First-principles data

Task: estimate the DFT (r2SCAN) result for LaSe (space group Fm-3m) (on the lattice of LaS).
Answer: calculated band gap 0.00 eV
In experiments on unstrained LaSe (NaCl type, Fm-3m), the band gap is 0 eV (a metal, no gap).